First-principles data

With r2SCAN, we obtain for monoclinic Ge5C3 in #8 (+2% isotropic strain within the (001) plane) a lattice parameter a of 11.21 Å, a b lattice parameter of 3.478 Å, a unit-cell parameter c of 6.154 Å, a mass per unit volume of 5.583 g cm⁻³, a mean nearest-neighbour distance of 1.930 Å and a min. C–1NN distance of 1.584 Å.
With HSE06, we obtain for rhombohedral ordered Cd0.4Zn0.6S0.4Te0.6 in #160 (0.5 GPa) a lattice parameter a of 4.250 Å, a unit-cell parameter c of 52.36 Å, a mass per unit volume of 5.279 g cm⁻³, a mean nearest-neighbour distance of 2.553 Å, a min. Zn–1NN distance of 2.333 Å and a longest Zn–X distance (X = first-shell neighbor) of 2.638 Å.